Q: What does LAK on r²SCAN geometries give for an O atom (neighbours Ga at 1.83 Å (which has 4 O), In at 2.18 Å (5 O), In at 2.19 Å (5 O); 2.42 Å from the defect) at interstitial H (charge 0; as H on metal; nearest metals In at 2.3 Å, Ga at 3.1 Å, In at 3.1 Å, Zn at 3.2 Å and In at 3.2 Å) in a-InGaZnO4 at a low density of 5.24 g/cm³ (remark: a learned potential made the glass; this form is never the stable one in HSE06)?
A: The one-third of the trace of the ¹⁷O hyperfine tensor is -29.3 MHz, the ¹⁷O hyperfine tensor eigenvalue closest to zero is -12.7 MHz, the ¹⁷O hyperfine tensor eigenvalue of second-largest magnitude is -12.8 MHz and the ¹⁷O hyperfine principal value (largest in magnitude) is -62.3 MHz.

Task: estimate the rev-vdW-DF2 result for the reaction Ru(EtCp)(dmpd)* + O* → Ru(cyclo[C(CH2CH2)CHCHCHCH])(dmpd)* + OH* on Ru(10-11) (dmpd: 2,4-dimethylpentadienyl) (remark: this method puts whole depositions too far uphill).
Answer: energy change of the surface reaction, each species adsorbed on its own -2.93 eV